Calculated properties

RPBE on rescaled r2SCAN geometries run on hexagonal molybdenum phosphide in P-6m2, no. 187, freestanding (0001) thin film (t = 3.02 nm), conduction along [1-100] at 300 K, ordered array of 5.5 fluorine adatoms per nm² on the upper face of 19 atomic layers ending in molybdenum on both sides (remark: not checked against measurements) finished: ballistic conductance per unit width at E − EF = -0.2 eV = 22.7 G₀/nm, ballistic conductance per unit width at E − EF = -0.1 eV = 22.7 G₀/nm, ballistic conductance per unit width at E − EF = +0.1 eV = 21.4 G₀/nm, ballistic conductance per unit width at E − EF = +0.2 eV = 20.8 G₀/nm
PBEsol on rescaled r2SCAN geometries run on TaC in Fm-3m, free-standing 1.93 nm thick (111) film, 15 atomic layers, both faces Ta-terminated, 300 K, current along [10-1] (remark: not checked against measurements) finished: G_ball/W = 14.6 G₀/nm, area-specific ballistic conductance G_bal/A = 0.589 ×10¹⁵ S/m², ballistic G/A as a fraction of the bulk value = 0.544, σ/σ_bulk (same constant τ) = 0.274
DFT-r2SCAN run on Cu2Al3 in P-3m1, free-standing 1 nm thick (0001) film, 10 atomic layers, both faces Al-terminated and cut 0.95 Å above the next Cu layer, 300 K, current along [11-20] (remark: not checked against measurements) finished: ballistic conductance per unit width at E − EF = -0.2 eV = 8.79 G₀/nm, ballistic conductance per unit width at E − EF = -0.1 eV = 9.27 G₀/nm, ballistic conductance per unit width at E − EF = +0.1 eV = 9.34 G₀/nm, ballistic conductance per unit width at E − EF = +0.2 eV = 8.23 G₀/nm
PBEsol on rescaled r2SCAN geometries run on CuAl2 in I4/mcm, free-standing 1.1 nm thick (100) film, 11 atomic layers, both faces Al-terminated and cut 1.09 Å above the next Al layer, with 3.5 H atoms/nm² adsorbed in an ordered layer on the top face, 300 K, current along [010] (remark: not checked against measurements; partly reconstructed from the ideal cut) finished: ballistic conductance per unit width at E − EF = -0.2 eV = 10.1 G₀/nm, ballistic conductance per unit width at E − EF = -0.1 eV = 10.4 G₀/nm, ballistic conductance per unit width at E − EF = +0.1 eV = 9.15 G₀/nm, ballistic conductance per unit width at E − EF = +0.2 eV = 9.29 G₀/nm